Simulation summary

With r2SCAN on HSE06 geometries, we obtain for W on Ge's site in diamond-cubic Ge (Fd-3m) (at the measured lattice, charge 0, spin 1, about Td symmetry, nucleus: Ge with 4 Ge at 2.45 Å, 4.03 Å from the atom with the most spin, mean of 12 alike) (remark: the isotropic part lacks core polarization) an isotropic ⁷³Ge hyperfine constant of -7.90 MHz and an anisotropic ⁷³Ge hyperfine coupling constant b (A∥ = a + 2b) of -0.49 MHz.